DFT results

Task: estimate the r2SCAN+rVV10//rev-vdW-DF2 result for SiBr₂ adsorbed on the Si-terminated NbSi₂(10-12) surface precovered with 15.6 Si atoms/nm² (1.53 nm² cell) (remark: the same calculation in rev-vdW-DF2 missed its lab check on clean surfaces; the surface itself rearranges; an adsorbed state may be short-lived; the layer has a lower arrangement that the search missed; the layer is metastable).
Answer: energy of adsorption (negative = exothermic) -2.95 eV

Task: estimate the r2SCAN+rVV10 result for CF2 adsorbed on bare Ru(10-10) (coverage 1.09 per nm², intact) (remark: this method missed its lab check; at best metastable, as a reacted form is lower in r2SCAN+rVV10).
Answer: adsorption energy, defined as E(adsorbate/surface) − E(surface) − E(free adsorbate) -3.01 eV

Task: estimate the optB88-vdW//rev-vdW-DF2 result for N2H4 adsorbed on Mo(110) precovered with 2.3 (EtCp) per nm² (1.75 nm² cell) (remark: the same calculation in rev-vdW-DF2 missed its lab check on clean surfaces).
Answer: energy of adsorption (negative = exothermic) -0.96 eV

Task: estimate the rev-vdW-DF2 result for adsorbed NiCl₂ on NiAl(110) (mixed Al/Ni termination, C₂H₅ precoverage 5.3 nm⁻²) (0.94 nm² cell) (remark: this method missed its lab check on clean surfaces; the layer rearranges into a lower form than its reference).
Answer: energy of adsorption (negative = exothermic) -2.78 eV and change in adsorption energy relative to the clean surface (positive = weaker binding) 0.32 eV

Task: estimate the r2SCAN+rVV10 result for MoF₆* on rutile SnO₂(110) fluorinated with 4.7 on-top and 4.7 bridging F per nm² (coverage 0.78 per nm², intact) (remark: not checked against measurements; depends on the slab's thickness).
Answer: adsorption energy, defined as E(adsorbate/surface) − E(surface) − E(free adsorbate) -0.39 eV

Task: estimate the rev-vdW-DF2 result for SiCl₄* on Cl-precovered Ni-terminated δ-Ni₂Si(100) (cell axes ordered b < a < c, 5.7 Cl per nm²) (1.05 nm² cell) (remark: this method missed its lab check on clean surfaces).
Answer: energy of adsorption (negative = exothermic) -0.68 eV and change in adsorption energy relative to the clean surface (positive = weaker binding) 0.27 eV